Calculations on BaFe2Nb4O14 (P-1) with r²SCAN+U shifted to the HSE06 gap yield a threshold energy for direct absorption of 1 per micrometer of 4.04 eV, a calculated onset–gap separation (E_onset − E_gap) of 0.04 eV, a threshold energy for direct absorption of 10 per micrometer of 4.26 eV, an absorption coefficient at 589 nm from direct transitions of 0.00 per μm and a photovoltaic efficiency limit of a 0.5 μm film from direct optical transitions of 0.0 %.